Task: estimate the PBEsol+DMFT result for niobium gallium carbide MAX phase.
Answer: long-time d-shell moment in the paramagnet (maximum over sites) 0.067 μ_B, largest instantaneous d-shell magnetic moment 1.695 μ_B and m*/m_band 1.079

Q: What does hybrid DFT (HSE06) give for zirconium germanate (ZrGeO4) [I4_1/a]?
A: The computed direct band gap is 5.949 eV.

Q: What does DFT (r2SCAN) give for MoCuPt [I4mm]?
A: The product of resistivity and electron mean free path along the c direction is 15.87 10⁻¹⁶ Ω m².

Q: What does HLE16 give for h-BN-type magnesium oxide ((11-20) plane strained biaxially by +1.5%, remaining dimensions unchanged)?
A: The computed direct band gap is 5.077 eV.
In the lab, unstrained MgO (Fm-3m) shows a band gap of 7.8 eV (direct).

Task: estimate the DFT (PBEsol) result for MnAu4 [I4/m].
Answer: magnetic moment per atom 0.81 μ_B/atom
Experiment gives MnAu4 (I4/m) a saturation moment per atom of 0.83 μB (macroscopic magnetization).

Task: estimate the PET-MAD-S 1.6 (machine-learned potential) result for Ti3GeO8 [C222].
Answer: formation energy referenced to the I41/amd phases of TiO2 and GeO2 14.09 meV/atom

Task: estimate the hybrid DFT (HSE06) result for BaMgAu2 [R-3m].
Answer: C13 24.82 GPa, C33 58.92 GPa, C44 16.31 GPa, isotropic Poisson ratio (VRH) 0.303, polycrystalline P-wave velocity 2.877 km/s and polycrystalline transverse sound velocity 1.531 km/s

Q: What does DFT (PBEsol) give for WTi2VC4 [R3m]?
A: The E_f is -0.60 eV per atom.

Q: What does optB86b-vdW give for Nb5Zn [P-62m] (at the lattice parameters of Zr5Zn)?
A: The density of states within about 0.2 eV of the Fermi energy is 1.481 states/eV per atom.

Task: estimate the MACE-MPA-0 (machine-learned potential) result for Hf3ON [R3m].
Answer: C44 86.22 GPa, isotropic Poisson ratio (VRH) 0.279, polycrystalline P-wave velocity 4.589 km/s, polycrystalline transverse sound velocity 2.541 km/s and Debye temperature from elastic constants 349.7 K

Task: estimate the hybrid DFT (HSE06) result for TiNb3 [Immm].
Answer: computed bandgap 0.00 eV

Q: What does DFT (r2SCAN) give for Ag3PdNi [P2/m]?
A: The magnetic moment per atom is 0.14 μ_B/atom.

Task: estimate the PET-OMAD-S+D3(BJ) (machine-learned potential) result for ordered AlAs0.75Sb0.25 [Pmm2].
Answer: Debye temperature from elastic constants 335.9 K

Task: estimate the hybrid DFT (HSE06) result for InYCu4 [F-43m].
Answer: cell volume per atom 15.8 A^3/atom

Q: What does DFT (PBEsol) give for Lu2CN2O2 [P-3m1]?
A: The lowest optical phonon frequency at Γ (imaginary shown as negative) is 92.17 cm⁻¹, the average ε∞ is 4.249, the n_avg (long-wavelength limit, mean over directions) is 2.061 and the signed birefringence (nε − nω) is 0.332.

Q: What does hybrid DFT (HSE06) give for V10CrMo [C2/m] (remark: doubtful: it relaxed to a cell whose proportions differ from the given one's by over 8%)?
A: The density of states within about 0.4 eV of the Fermi energy is 0.829 states/eV per atom.

Q: What does r²SCAN+D3(BJ) give for ordered LiTa0.5Nb2.5O8 [P1] (remark: doubtful: it includes the strain energy of another functional's geometry)?
A: The E_f is -2.91 eV per atom.

Task: estimate the DFT (r2SCAN) result for ordered In0.5Al0.5P0.5Sb0.5 [R3m] (uniaxial strain ∥ [1-100]: +2.4%) (remark: without LO-TO splitting).
Answer: highest-frequency Γ mode without LO–TO splitting 424 cm⁻¹

Q: What does BEEF-vdW give for IrSn [Pnma] (at the lattice parameters of IrGe)?
A: The computed bandgap is 0.00 eV.

Q: What does SevenNet-l3i5 (machine-learned potential) give for Ru3Sn2Si [Cmmm] (remark: doubtful: it relaxed to a cell whose proportions differ from the given one's by over 8%)?
A: The lowest optical phonon frequency at Γ (imaginary shown as negative) is -122.9 cm⁻¹.

Task: estimate the MACE-MPA-0 (machine-learned potential) result for SrNiSn3 [I4mm].
Answer: E_f -0.44 eV per atom

Task: estimate the DFT (r2SCAN) result for WMo8 [I4/mmm] (remark: without LO-TO splitting).
Answer: highest-frequency Γ mode without LO–TO splitting 267 cm⁻¹

Task: estimate the DFT (LDA) result for BaGa3In [I4mm].
Answer: cell volume per atom 23.1 A^3/atom

Task: estimate the DFT (r2SCAN) result for Al5P2Sb3 [C2].
Answer: static dielectric constant κ 11.1